Simulation summary

crystal, space group, functional, remark, mixing enthalpy with respect to I-42m Cu2InAlS4 and I-42m Cu2GaAlS4 [meV per atom]
Cu4InGaAl2S8, Amm2, SCAN, doubtful: it includes the strain energy of another functional's geometry, 5.334